Simulation summary

first-order saddle point on the gas-phase protolysis pathway from Pt(CH3)2(CO)2 + CH3CH2OH to Pt(CH3CH2O)(CH3)(CO)2 + CH4, reaction path with spin multiplicity 1 by ωB97X-D3(BJ) => magnitude of the imaginary frequency 1445 cm-1, total Hirshfeld charge on the first reactant's atoms 0.20 e